DFT results

r2SCAN meta-GGA gives the F_O-F_i complex in m-ZrO2 (most stable configuration of each charge state) (remark: not checked against measurements) a relaxation volume (charge +1, Fermi level at the valence band top) of 3.7 Å³ and a relaxation volume (charge +1, Fermi level at the conduction band bottom) of 3.8 Å³.
r2SCAN meta-GGA gives the P_Ge-O_i complex in Ge (most stable configuration of each charge state) a relaxation volume (charge +1, Fermi level at the valence band top) of 10.4 Å³, a relaxation volume (charge +1, Fermi level at the conduction band bottom) of 17.9 Å³, a slope of the formation energy with tensile biaxial strain in the (001) plane (charge +1, Fermi level at the valence band top, minimum over orientations) of -67 meV/%, a slope of the formation energy with tensile biaxial strain in the (001) plane (charge +1, Fermi level at the valence band top, maximum over orientations) of -58 meV/%, a slope of the formation energy with tensile strain under uniaxial stress along [110] (charge +1, Fermi level at the valence band top, minimum over orientations) of -80 meV/% and a slope of the formation energy with tensile strain under uniaxial stress along [110] (charge +1, Fermi level at the valence band top, maximum over orientations) of 15 meV/%.
r2SCAN meta-GGA gives As on O's site in wurtzite ZnO (space group P63mc) (in its lowest form at each charge) (remark: not checked against measurements) a relaxation volume (charge +1, Fermi level at the valence band top) of 17.3 Å³, a relaxation volume (charge +1, Fermi level at the conduction band bottom) of 18.9 Å³, a slope of the formation energy with tensile biaxial strain in the (001) plane (charge +1, Fermi level at the valence band top) of -163 meV/%, a slope of the formation energy with tensile strain under uniaxial stress along [100] (charge +1, Fermi level at the valence band top, minimum over orientations) of -52 meV/% and a slope of the formation energy with tensile strain under uniaxial stress along [100] (charge +1, Fermi level at the valence band top, maximum over orientations) of -39 meV/%.
HSE06 hybrid DFT gives the N_O-V_O complex in polar orthorhombic HfO2 (space group Pca21) (most stable configuration of each charge state) (remark: not checked against measurements) a relaxation volume (charge 0) of 0.5 Å³.
GGA-PBEsol gives Ga_Ru in B2 RuAl (remark: not checked against measurements) a relaxation volume of 2.8 Å³, a slope of the formation energy with tensile biaxial strain in the (001) plane of -41 meV/% and a slope of the formation energy with tensile strain under uniaxial stress along [100] of -14 meV/%.
r2SCAN meta-GGA predicts that F migration by the interstitial mechanism in ZrN (space group Fm-3m) (at the highest saddle for diffusion in three dimensions, F next to 2 Zr and 2 N) (remark: rough, from a coarse k-mesh) has a relaxation volume of 15.0 Å³.
GGA-PBEsol predicts that S_Si in fluorite-type NiSi2 (remark: not checked against measurements) has a relaxation volume of 2.7 Å³, a slope of the formation energy with tensile biaxial strain in the (001) plane of -16 meV/% and a slope of the formation energy with tensile strain under uniaxial stress along [100] of -5 meV/%.
r2SCAN meta-GGA predicts that Cl_Si in TiSi2 (space group Fddd) (a < b < c axis setting) has a relaxation volume (192-site supercell) of 3.5 Å³, a distance from the defect atom to the nearest Ti atom of 2.50 Å and a Bader charge of the Cl defect atom of -0.83 e.